palladium gold bismuth antimonide (Pd$_3$AuBi$_6$Sb$_2$) (space group R$\bar{3}$, No. 148), point defect $\mathrm{Ag_{Au}}$, 1 of 4 replaced / GGA-PBEsol / substitution energy E$_{sub}$: 0.5 eV
intermetallic Fe$_3$PdNi$_4$ (space group Pmma, No. 51), point defect $\mathrm{Co_{Fe}}$ (site 3 of 3), 1 of 12 replaced / r²SCAN / substitution energy E$_{sub}$: 0.2 eV
Zr6FeAs2 (space group P31m), Si substituting for As, 1 in 6 / r²SCAN / substitution energy E$_{sub}$: 1.0 eV
lithium manganese oxide (LiMnO$_4$) (space group Cmcm, No. 63), point defect $\mathrm{Mg_{Li}}$, 1 of 8 replaced / HSE (remark: doubtful: it includes the strain energy of another functional's geometry) / substitution energy E$_{sub}$: -1.8 eV
platinum palladium germanide (PtPd$_2$Ge$_4$) (space group R$\bar{3}$m, No. 166), point defect $\mathrm{Ni_{Pt}}$, 1 of 4 replaced / HSE (remark: doubtful: it includes the strain energy of another functional's geometry) / substitution energy E$_{sub}$: 0.8 eV
fluorite-type CoSi2 (space group Fm-3m), Ir substituting for Si, 1 in 32 / r2SCAN+rVV10 (remark: doubtful) / substitution energy E$_{sub}$: 1.0 eV
intermetallic Ca$_5$Al$_4$ (space group C2/m, No. 12), point defect $\mathrm{Sn_{Al}}$ (next to 1 Al), 1 of 16 replaced / r²SCAN / substitution energy E$_{sub}$: -1.4 eV
ZrTaS$_2$Te$_2$ (space group P3m1, No. 156), substitutional vanadium impurity at the Ta site, 1 of 4 replaced / r2SCAN+D3(BJ) / substitution energy E$_{sub}$: -0.6 eV
AgCu2Al4 (space group I4mm), Mn substituting for Cu (next to 8 Al and 4 Cu), 1 in 10 / r²SCAN / substitution energy E$_{sub}$: -0.1 eV
Ga$_4$NPAs$_2$ (space group I$\bar{4}$2m, No. 121), point defect $\mathrm{Al_{Ga}}$, 1 of 16 replaced / PBEsol+D3 (remark: doubtful: it includes the strain energy of another functional's geometry) / substitution energy E$_{sub}$: -0.6 eV
intermetallic MgPt$_2$In (space group P4/mmm, No. 123), point defect $\mathrm{Pb_{In}}$, 1 of 8 replaced / HSE / substitution energy E$_{sub}$: 1.4 eV
Cr3Ge (space group Pm-3n), As substituting for Ge, 1 in 8 / DFT-LDA / substitution energy E$_{sub}$: 0.0 eV